First-principles data

Compound & Symmetry & Functional & Remark & Result \\
\hline
Ba2ZnAsSb & P21/m & DFT-PBEsol & doubtful: the gap is so narrow that the bands may be inverted & hole mass (harmonic mean over directions) 0.169 m_e \\
LaPtZn2 & R3m & hybrid DFT (HSE06) & - & density of states within about 0.2 eV of the Fermi level 0.542 states/eV per atom; mean Fermi velocity 4.838 10⁵ m/s \\